SrCaNF (11-20) surface in R3m, rhombohedral, thickness t = 5.4 Å; DFT-r2SCAN; electron affinity: 1.99 eV
InAl2As2Sb (100) surface in I-4m2, tetragonal, thickness t = 8.5 Å; HSE03; electron affinity: 3.94 eV